Computed values

rhombohedral Sb2Se3, two-dimensional crystal, 3L / HSE06 / electron affinity 4.88 eV [observed: Sb2Se3 (Pnma): electron affinity = 4.15 eV]
Pb3SSeTe in P3m1 / HSE06@PBE / computed width of the largest electronic gap close to EF 0.887 eV / computed energy separation between the highest filled and lowest empty states 0.887 eV
monoclinic InAlSc4N6 in C2/m, monoclinic / PBE / transverse sound velocity vt of the polycrystalline aggregate 5.060 km s⁻¹ / ΘD (elastic) 744.5 K
m-GaTe, two-dimensional crystal, 2L / PBE+D3(BJ) / ionization potential (IP) 4.91 eV [observed: GaTe (C2/m): ionisation energy = 4.95 eV]
CoNiSi4 in Pmmn, neutral N interstitial, 24-atom cell, from the pure elements / rSCAN (remark: doubtful: it includes the strain energy of another functional's geometry) / E_form 1.79 eV
SrMgSeTe in R3m, (11-20) surface, 8.7 Å film / vdW-DF-cx / computed E_gap 1.76 eV
BeGeAsP in Pm, neutral P vacancy (next to 3 Be and 1 Ge), 32-atom cell, from the pure elements / PBEsol (remark: doubtful: it includes the strain energy of another functional's geometry) / E_form 1.98 eV
hexagonal ZrHf in P-6m2, hexagonal / optB88-vdW / density of states within about 0.4 eV of the Fermi energy 1.000 states/eV per atom
hexagonal NiSe, iron replacing nickel (FeNi), 1/16 substitution / LDA (remark: doubtful) / density of states within about 0.4 eV of the Fermi energy 0.707 states/eV per atom
zinc-blende BiGa(110) surface in F-43m, cubic, 11.4-Å-thick slab / WC / specific surface energy 0.44 J m-2
rutile-type CoF2(100) surface, 11.5-Å-thick slab / PBE+U (remark: doubtful: it includes the strain energy of another functional's geometry) / specific surface energy 0.60 J m-2
FeTeSe in Pmn21, (100) surface, 7.4 Å film / PBEsol (remark: doubtful: the k-mesh, or the interpolation on it, may be too coarse) / E_vac − EF 4.87 eV